Computed values

[LAK ΔSCF on r²SCAN geometries] non-crystalline In–Ga–Zn oxide with [In]:[Ga]:[Zn] = 2:3:1, Zn atom (neighbours O at 1.91, 1.97, 2.01 and 2.05 Å; nearest metal Ga at 2.85 Å; 1.71 Å from the defect) at an O vacancy (charge +2; the missing O was bonded to 1 In, 1 Ga and 1 Zn; nearest metals Zn at 1.7 Å, Ga at 1.9 Å, In at 2.3 Å, Ga at 3.5 Å and Ga at 3.8 Å) (remark: not checked against measurements; a learned potential made the glass; without the cell's charged background, about 0.2 eV higher per unit of positive charge): Zn 2p chemical shift in binding energy, referenced to the average of all Zn sites in the defect-free film = 0.55 eV
[harmonic transition-state theory on RPBE//rev-vdW-DF2] Zn(C2H5)* + WOF4* → Zn(C2H5)F* + WOF3* on W(110) (remark: an adsorbate has partly split; a lower path, on which other bonds change too, may exist; only an estimate, as no saddle converged): log10 of the reverse rate constant in s⁻¹ at 300 °C, per site at unit coverages = -3.7
[r2SCAN] Zn diffusion in the Cu bulk (remark: this method missed its lab check): relative energy of substitutional Zn, referenced to the most stable Zn state there = 0.00 eV, energy of the Zn_Cu–V_Cu pair relative to the most stable Zn state there = 1.09 eV
[a mean-field microkinetic model on rev-vdW-DF2 (worse than guessing on published processes)] thermal ALD of Ti5Si3 on Si/Ti-terminated Ti5Si3(0001) from Ti(CH3)2Cp2, then SiH4, doses: 10 Pa for 2 s then 100 Pa for 10 s, with 5 s purges (remark: this model missed its lab check; the model has no sink for the precursor's carbon, so any that stays limits growth; no growth of Ti5Si3, with solid SiC favoured; that may be false, as this functional puts deposition too far uphill): net growth per cycle of silicon at a deposition temperature of 300 °C = 0.00 atoms/nm², net growth per cycle of titanium at a deposition temperature of 300 °C = 0.00 atoms/nm², net growth per cycle of silicon at a deposition temperature of 400 °C = 0.00 atoms/nm², net growth per cycle of titanium at a deposition temperature of 400 °C = 0.00 atoms/nm²
[rev-vdW-DF2] SiI(ads) on HfSi(210) (Si-term., b < c < a) (remark: some starts fell apart, so it may be short-lived): shortest Si(adsorbate)–Si(surface) bond length = 2.38 Å, d_min(Si–Hf), adsorbate Si to surface Hf = 2.70 Å, d_min(I–Hf), adsorbate I to surface Hf = 2.88 Å, r(Si–I) within the adsorbate = 2.70 Å
[HSE06 on r²SCAN geometries] amorphous InGaZnO4 of low density (5.24 g/cm³), O vacancy holding one H (charge 0; as H on metal; the missing O was bonded to 2 Ga and 1 Zn; nearest metals Ga at 2.1 Å, Ga at 2.5 Å, Zn at 2.7 Å, Ga at 3.4 Å and In at 3.4 Å) (remark: not checked against measurements; a learned potential made the glass; this form is never the stable one in HSE06): standard deviation of the complete electron paramagnetic resonance line shape from hyperfine coupling to indium, gallium and hydrogen nuclei = 139.9 mT, overall ESR hyperfine broadening from In, Ga and H nuclei (standard deviation σ, single dominant nucleus excluded) = 12.7 mT, spin-density participation ratio normalised to a cell of about 170 atoms = 0.020
[r²SCAN+rVV10] hydroxylated α-Al2O3(1-102), with 4.1 terminal OH and 4.1 bridging OH per nm², after replacing 5.8 OH per nm² by F, 1.22 nm² surface cell (remark: a rebuilt layer, which a real surface needn't reach; the starting surface has a lower form): mean Bader charge of added F bonded to 2 Al = -0.90 e, mean F-Al bond distance for added F coordinated to 2 Al = 1.833 Å
[G0W0@ωB97X-D3(BJ)//ωB97X-D3(BJ)] gaseous TaI5, name: tantalum pentaiodide (remark: not checked against measurements): vertical ionization energy from occupied level 7 (counted from the HOMO, degenerate levels as one) = 11.7 eV, vertical ionization energy from occupied level 8 (counted from the HOMO, degenerate levels as one) = 11.8 eV, vertical ionization energy from occupied level 9 (counted from the HOMO, degenerate levels as one) = 13.0 eV, vertical ionization energy from occupied level 10 (counted from the HOMO, degenerate levels as one) = 20.9 eV, vertical ionization energy from occupied level 11 (counted from the HOMO, degenerate levels as one) = 21.7 eV
[RPBE] SnBaO3 (space group Pm-3m), cubic perovskite, [111] uniaxial-stress tensile loading, transverse and shear stresses relaxed: σ_true (tension, ε = 1%) = 2.02 GPa, σ_true (tension, ε = 2.5%) = 4.81 GPa, σ_true (tension, ε = 5%) = 9.15 GPa, σ_true (tension, ε = 7.5%) = 13.0 GPa, σ_true (tension, ε = 10%) = 16.4 GPa
[ωB97M-V/SMD//B3LYP-D4 with no outer waters] aqueous conversion of [Sn(NH2OH)(OH)(H2O)2]⁺ (distorted seesaw, singlet, ligand bound by 1 O on N, protonated at amine N) to [Sn(NH2OH)(OH)(H2O)]⁺ (trigonal pyramidal, singlet, ligand bound by 1 O on N, protonated at amine N), balanced by liquid water; ligand, in any protonation state: hydroxylamine (remark: not checked against measurements): standard Gibbs free energy change at 25 °C = -3.8 kJ/mol
[LAK on r²SCAN geometries] amorphous In-Ga-Zn oxide (In:Ga:Zn = 2:1:3), Zn atom (bonded to 5 O; 3.52 Å from the defect) at interstitial H (charge +1; as a hydroxyl; nearest metals In at 2.4 Å, Zn at 2.4 Å, Zn at 2.5 Å, Zn at 2.6 Å and Zn at 2.7 Å) (remark: such values missed their lab check; a learned potential made the glass): ⁶⁷Zn C_Q = 15.8 MHz
[r²SCAN+rVV10 on rev-vdW-DF2 geometries] Si(110) with a full monolayer of atomic H in atop positions, ordered monolayer of the alkene C6H12 (Si-H* + R-CH=CH2 → Si-CH2CH2R*, R = butyl) (remark: this kind of calculation missed its lab check): preferred areal density based on per-molecule energy (3.19 versus 4.79) = 4.79 molecules/nm²
[r2SCAN] Cu2Al3 (space group P-3m1), free-standing 0.99 nm diameter [10-10] nanowire, 38 atoms per repeat, as Al22Cu16, 300 K, current along the wire, by projection on atomic spheres (remark: magnetic here, unlike the bulk, perhaps spuriously; another spin state competes): ballistic conductance projected onto the under-coordinated atoms, normalised to the total = 74.0 %
[ωB97X-D3(BJ)] exit-channel complex of the gas-phase HfH3(CH3O) + SiH4 → HfH4 + SiH3OCH3 ligand exchange, S = 0: entropy change from the isolated reactants at 298 K and 1 bar = -132.9 J/(mol K), r_Hf–Si (extra reactant–reactant bond) = 3.15 Å, Hf-Si Mayer bond order (extra bond between the reactants) = 0.17, Hirshfeld charge of the first reactant fragment = 0.05 e
[harmonic transition-state theory on rev-vdW-DF2] splitting of H2* into 2 H* on Al-terminated Al3Ta(110) with I precoverage of 6.5 per nm², surface cell area 1.4 nm² (remark: this method missed its lab check on clean surfaces' barriers; the surface itself rearranges; the layer rearranges into a lower form than its reference; the layer has a lower arrangement that the search missed; the layer rearranges into a higher form than its reference, and a lower one may exist; the saddle is mainly another motion than the bond's breaking): log10 of the reverse rate constant in s⁻¹ at 300 °C, per site at unit coverages = 3.7
[binary-encounter-Bethe (BEB) theory on G0W0 levels//ωB97X-D3(BJ)] gaseous IrI3, name: iridium triiodide (remark: not checked against measurements; a ground state's spin is unsure): electron-impact ionization rate constant (Maxwellian EEDF, T_e = 2 eV) = 1.6e-15 m³/s, electron-impact ionization rate constant (Maxwellian EEDF, T_e = 3 eV) = 1e-14 m³/s, electron-impact ionization rate constant (Maxwellian EEDF, T_e = 5 eV) = 5.2e-14 m³/s, electron-impact ionization rate constant (Maxwellian EEDF, T_e = 10 eV) = 2.2e-13 m³/s